Calculated properties

We ran DFT (PBEsol) on the band of the Al-O stretch of OH bonded to two Al and Ru (one mode per cell) at the reacting site after the step O-H* + RuCp2 → O-Ru(C5H5)* + CpH on hydroxylated α-Al2O3(0001) surface with 15.3 bridging OH groups per nm² (1.4 nm² cell) (remark: the product may have lower forms) and found that its average bond length for the stretching mode is 1.844 Å.